Computed values

In single atom + 2 V_Se2 (adjacent columns) in free-standing 1H-WSe2 monolayer by RPBE on r2SCAN+rVV10 geometries (remark: the same calculation in r2SCAN+rVV10 missed its lab check; the highest hop lies on one face, not in the crossing) → energy relative to an adatom on the pristine sheet (at the transition state for passing through) -0.29 eV
single Ga atom on S-deficient freestanding monolayer 1T-HfS2, with a closest pair of S atoms removed from the top and bottom surfaces by RPBE on r2SCAN+rVV10 geometries (remark: the same calculation in r2SCAN+rVV10 missed its lab check) → energy relative to an adatom on the pristine sheet (at its deepest site) -0.02 eV
single Bi atom on S-deficient freestanding monolayer 1T-ZrS2, with a closest pair of S atoms removed from the top and bottom surfaces by rev-vdW-DF2 on r2SCAN+rVV10 geometries (remark: the same calculation in r2SCAN+rVV10 missed its lab check; may not be converged; the empty opening is metastable) → energy relative to an adatom on the pristine sheet (at its deepest site) -2.56 eV, energy relative to an adatom on the pristine sheet (at the transition state for passing through) -0.91 eV
single C atom on free-standing single-layer 1H-WS2 with a monovacancy in the upper S plane by HSE06-D3(BJ) on r2SCAN+rVV10 geometries (remark: barely checked against measurements) → energy relative to an adatom on the pristine sheet (at its deepest site) -5.45 eV
one Si atom on free-standing graphene with a divacancy by rev-vdW-DF2 on r2SCAN+rVV10 geometries (remark: barely checked against measurements; bonds of the sheet break open) → energy relative to an adatom on the pristine sheet (at its deepest site) -6.88 eV
one S atom on a suspended h-BN monolayer with a N-centred tetravacancy (the N and its three nearest neighbours removed) by RPBE-D3(0) on r2SCAN+rVV10 geometries (remark: barely checked against measurements; bonds of the sheet break open) → energy relative to an adatom on the pristine sheet (at its deepest site) -4.49 eV
single C atom on suspended single-layer h-BN containing a double vacancy by rev-vdW-DF2 on r2SCAN+rVV10 geometries (remark: r2SCAN+rVV10 missed the one such barrier measured; the top is a crossing of two spin states, not a saddle; partly strain, at r2SCAN+rVV10's lattice constant) → energy relative to an adatom on the pristine sheet (at the transition state for passing through) -7.22 eV